First-principles data

Ta2VC2 [R-3m], (11-20) surface, 4.6 Å film / r2SCAN+SOC / E_vac − EF 3.72 eV